DFT results

Calculations on hexagonal ordered HgS0.5Se0.5 (P63mc, hexagonal) with SevenNet-l3i5 (machine-learned potential) yield an E_f of -0.17 eV/atom.